* gas-phase dissociative electron attachment e⁻ + GaMe2(OSiH3) → GaMe(OSiH3) + CH3⁻: CCSD(T)//ωB97X-D3(BJ) (remark: not checked against measurements) thermochemical threshold energy at 0 K 3.18 eV